orthorhombic Fe1 Ge1 Mn1 (010) [Pmmn, orthorhombic], t_film = 7.5 Å | HSE12s (remark: doubtful: it includes the strain energy of another functional's geometry) | surface energy 0.9 J/m²
Ga2 Mg6 Mn1, (10-10) film, film thickness ~14 Å, plane indexed on the ordered lattice | r²SCAN (remark: not the ground state) | net magnetic moment μ 0.4 μB/atom
hexagonal F1 Se1 Y1 (11-20) [P6₃/mmc, hexagonal], t_film = 9.9 Å | PBEsol | EA 4.2 eV
Na4MoN2O2 [P-1], Cl substituting for O (4-fold site), 1 in 8 | EV93 | total magnetic moment per cell 1 Bohr magnetons | maximum site-projected spin moment 0.595 Bohr magnetons
hexagonal As3 Sc5 [P6₃/mcm, hexagonal], neutral interstitial arsenic (Asᵢ), periodic cell with 32 atoms | HSE06 | DOS within ~0.4 eV of E_F 0.559 states/eV per atom
trigonal ordered Ba₀.₂₅Sr₀.₇₅Si₂ [P-3m1, trigonal] | PBEsol | bulk elastic modulus 59 GPa
tetragonal Ag5 Ca1 La4 (110) [P4/mmm, tetragonal], t_film = 5.2 Å | HISS | vacuum work function 2.8 eV
tetragonal Li1 O6 Ru1 Sr2 (100) [I4/m, tetragonal], t_film = 5.4 Å | LDA | net magnetic moment μ 0.1 μB/atom
orthorhombic C1 Ge3 Sn2 [Imm2, orthorhombic] | PBEsol | DOS within ~0.2 eV of E_F 0.148 states/eV per atom | modulus of rigidity (Hill average) 39.83 GPa | VRH Young's modulus 100.3 GPa | Poisson's ratio ν_H in the Hill approximation 0.259 | isotropic aggregate V_P 4.552 km s⁻¹ | polycrystalline transverse sound velocity 2.597 km s⁻¹
tetragonal ordered HfCuGe₀.₅Si₀.₅Bi [P-4m2, tetragonal] | HSE06 | DOS within ~0.4 eV of E_F 0.213 states/eV per atom
monoclinic ordered PbS₀.₂Te₀.₈ [C2/m, monoclinic] | PBEsol (remark: doubtful) | CBM effective mass 0.12 m_e
tetragonal Cd1 Sn4 Te5 [I4/mmm, tetragonal], neutral vacancy on the tellurium sublattice (V_Te) (next to 1 Cd and 5 Sn), 50-atom supercell, elemental reference states | PBEsol | formation energy 2.0 eV
PdCu4Zn5 [P4/mmm] | MACE-MPA-0 (machine-learned potential) | C44 77.84 GPa | Poisson's ratio ν_H in the Hill approximation 0.364
orthorhombic B2 Ni3 Pd1 [Fmm2, orthorhombic] | TPSS | DOS within ~0.4 eV of E_F 0.595 states/eV per atom
Cr2Pd4AgAu [I4/mmm] | PET-OMat-S (machine-learned potential) | modulus of rigidity (Hill average) 62.73 GPa | VRH Young's modulus 161.1 GPa | highest zone-center phonon frequency of the computed cell 221.1 cm^-1 | energy of mixing ΔE_mix (reference states: CrPd₂Au and CrPd₂Ag, both in space group P4/mmm) -2.708 meV atom⁻¹ | Poisson's ratio ν_H in the Hill approximation 0.284 | isotropic aggregate V_P 4.331 km s⁻¹
α-Zn₃P₂ [P4₂/nmc, tetragonal], substitutional molybdenum impurity at the zinc site (Mo_Zn) (site 3 of 3), 1 out of 24 | HSE06 | computed largest gap near E_F 0.465 eV | computed HOMO-LUMO gap 0.465 eV [experiment: undoped Zn3P2 (P42/nmc): band gap = 1.5 eV (300 K, direct)]